DFT results

formula, space group, theory, electronic DOS in a window of about ±0.2 eV centered on the Fermi energy [states/eV per atom], electron spin polarization in an energy window around EF [%], maximum site-projected spin moment [Bohr magnetons]
Fe2Co3PtNi2, #47, PBEsol, 0.808, -52.41, 2.809